DFT results

Q: What does the Wannier-Mott model (on r2SCAN's masses and permittivity) give for BaCdCl4 [I41/a]?
A: The exciton radius in the hydrogenic Wannier-Mott model is 4.1 Å and the exciton binding energy E_b (Wannier–Mott model) is 0.587 eV.

Task: estimate the r²SCAN result for ScPd₅H₂ [Cmmm].
Answer: electrical resistivity of a square nanowire 8 nm wide at 300 K (r2SCAN) 38.4 μΩ-cm

Task: estimate the r²SCAN result for LiTaNbS₄ [P2/m] (wavelength: 633, thickness: 10).
Answer: solar-weighted absorptance of a planar surface 52 %, luminous transmittance in daylight (10 nm film) 76 %, hyperbolic window width ΔE 1.14 eV and difference in %R between polarizations (λ = 633 nm) 49 points

Task: estimate the r2SCAN+rVV10 result for RbTl2F3 [I4/mmm].
Answer: density ρ 7.19 g/cm³ and crystal binding energy relative to isolated atoms 3.56 eV/atom

Task: estimate the r2SCAN+rVV10 result for La2NiBi4 [Amm2] (no spin).
Answer: formation energy per atom -0.66 eV/atom

Task: estimate the r²SCAN result for Ba₂PdZrO₆ [Fm3̄m].
Answer: volume 13.7 A^3/atom

Q: What does HSE06 give for RbAlMo₂O₈ [P3̄m1]?
A: The calculated direct band gap is 5.60 eV, the density ρ is 3.47 g/cm³ and the energy above the lowest-energy combination of other phases is -25 meV atom⁻¹.

Task: estimate the r2SCAN+rVV10 result for Cs₆PtTe₂ [Fm3̄m].
Answer: magnetization M 0.00 Bohr magnetons per atom

Experiment gives ZnSO4 (Pnma) a density of 3.883 g/cm³ (zinkosite, 298 K) and a cohesive energy of 2389 kJ/mol (standard enthalpy of atomisation at 298 K).
Task: estimate the r²SCAN result for α-ZnSO₄.
Answer: density ρ 3.91 g/cm³, energy above the lowest-energy combination of other phases -50 meV atom⁻¹ and crystal binding energy relative to isolated atoms 4.20 eV/atom

Q: What does r²SCAN give for RbCaI₃ [Pnma]?
A: The formation energy per atom is -1.82 eV/atom.

Task: estimate the r²SCAN result for K₃Lu(BO₃)₂ [Pnma].
Answer: density ρ 4.04 g/cm³, energy above the lowest-energy combination of other phases 13 meV atom⁻¹ and crystal binding energy relative to isolated atoms 5.70 eV/atom

Q: What does r²SCAN give for PtZnGe [Pnma]?
A: The formation energy per atom is -0.30 eV/atom.

Q: What does isotropic Eliashberg theory in r2SCAN give for TiTaRu₂ [R3̄m]?
A: The isotropic Eliashberg T_c (r2SCAN) is 8.8 K.

Q: What does r²SCAN give for TaAu₂ [I4/mmm]?
A: The density ρ is 18.29 g/cm³, the energy above the lowest-energy combination of other phases is 15 meV atom⁻¹, the crystal binding energy relative to isolated atoms is 4.97 eV/atom and the density of states at the Fermi level is 0.53 per eV per atom.

Task: estimate the r2SCAN+D4 result for Mo₂BTeSe₄ [P3m1].
Answer: DOS effective mass of electrons m_de 1.51 m0, minimum CB to CB+1 separation ΔE_min around the CBM 0.04 eV, electron effective mass in the lightest direction 0.53 m0, splitting between the lowest and next conduction bands at the conduction band minimum 0.04 eV, DOS effective mass m_d* for holes 0.99 m0 and closest approach in energy of the top valence band to the next lower band around the VBM 0.10 eV

Q: What does r2SCAN+rVV10 give for HfZr₃OBr₄ [R3m]?
A: The formation energy per atom is -1.66 eV/atom.

Task: estimate the r²SCAN result for NaGaBr3 [R-3].
Answer: volume 31.0 A^3/atom

Task: estimate the GGA-PBEsol result for CuHf2S4 [Fd-3m].
Answer: fully quasi-harmonic average linear thermal expansivity at 300 K using the PBEsol functional 8.1 ×10⁻⁶ K⁻¹ and fraction of the positive thermal expansion canceled by negative-Grüneisen modes at 300 K (PBEsol) 5 %

Task: estimate the r²SCAN result for Sr₆CaH₁₂Br₂ [P6̄].
Answer: density ρ 3.59 g/cm³, energy above the lowest-energy combination of other phases 5 meV atom⁻¹ and crystal binding energy relative to isolated atoms 3.01 eV/atom

Q: What does r2SCAN+rVV10 give for CsBiSe₂ [P2₁/c]?
A: The volume is 36.4 A^3/atom.

Task: estimate the r²SCAN result for Ag6HgS7 [R3].
Answer: density ρ 5.73 g/cm³, energy above the lowest-energy combination of other phases 81 meV atom⁻¹ and crystal binding energy relative to isolated atoms 2.78 eV/atom

Q: What does r2SCAN+rVV10 give for CaPdSb [Pnma]?
A: The magnetization M is 0.00 Bohr magnetons per atom.

Q: What does r2SCAN+rVV10 give for LaRhBe₄Si₂ [P4/mmm]?
A: The formation energy per atom is -0.26 eV/atom.

Task: estimate the isotropic Eliashberg theory in PBEsol result for NaBa₂O [Cmme].
Answer: isotropic Migdal–Eliashberg critical temperature 0.0 K